{"compound": "Sc4SiSeS2", "space_group": "P2/m, No. 10", "method": "HSE06 hybrid DFT", "density of states within about 0.2 eV of the Fermi level [states/eV per atom]": 0.293}
{"compound": "In4As3Sb", "space_group": "P3m1, No. 156", "method": "DFT (PBEsol)", "energy of formation [eV per atom]": -0.14}
{"compound": "MgZrZn", "space_group": "P4/nmm, No. 129", "method": "HSE06 hybrid DFT", "volume [Å³ per atom]": 19.9}
{"compound": "YHfIn2", "space_group": "P4/mmm, No. 123", "method": "r2SCAN+SOC", "density of states within about 0.2 eV of the Fermi level [states/eV per atom]": 0.748, "mean Fermi velocity [10⁵ m/s]": 3.615}